Simulation summary

Within transition-state theory on RPBE//r²SCAN+rVV10, the etch step (*O)2SiF(OH) + HCl(g) → (*O)2SiClF + H2O(g) (HCl replacing OH) on amorphous SiO₂ surface bearing 4.1 OH per square nanometre (1.45 nm² cell, Si site starting with one 1.59 Å bond to F and 1.59, 1.61 and 1.63 Å bonds to O) (remark: r2SCAN+rVV10 missed its lab check on barriers; one patch of a glass that a learned potential made; one site of one small amorphous model; the reference surface relaxed to a lower form; the surface is metastable, as it has a lower form) is found to have a log10 of the rate constant of crossing the barrier in s⁻¹ (from the adsorbed state, 25 °C) of -6.8.
Within PBEsol on HSE06 geometries, a vacancy–As defect pair (V_Ga–As_Ga) in cubic GaAs (charge 0, spin 1/2, about C1 symmetry, nucleus: As with 4 Ga at 2.45 to 2.47 Å, 4.05 Å from the atom with the most spin) (remark: probably depends on the cell's size; the isotropic part lacks core polarization; in a test radical the isotropic part was over 25% off the all-electron value) is found to have an isotropic ⁷⁵As hyperfine coupling a of 16.0 MHz and an axial ⁷⁵As hyperfine coupling b (A∥ = a + 2b) of 13.9 MHz.
The reaction O-H* + Cu(acac)2 → O-Cu(acac)* + Hacac (first ligand exchange) on hydroxylated monoclinic HfO₂(-111) surface with terminal and bridging OH densities of 2.3 and 2.3 nm⁻², respectively (1.31 nm² supercell) was studied in r²SCAN+rVV10 (remark: crowded by its periodic images), where its H-O distance at the transition state (a bond that the reaction forms) equals 0.99 Å, its Cu-O distance at the transition state (a bond that the reaction forms) equals 1.89 Å, its O-H distance at the transition state (a bond that the reaction breaks) equals 2.04 Å, its Cu-O distance at the transition state (a bond that the reaction breaks, shorter of two) equals 1.98 Å, its Cu-O distance at the transition state (a bond that the reaction breaks, longer of two) equals 3.76 Å and its lower bound on the transition state's imaginary frequency equals 55 cm-1.
Within B2GP-PLYP-D3(BJ)//ωB97X-D3(BJ), the gas-phase ion-pair formation e⁻ + TeMe(OSiMe3) → Te(OSiMe3)⁻ + CH3⁺ + e⁻ (remark: not checked against measurements) is found to have a thermochemical threshold energy at 0 K of 9.99 eV.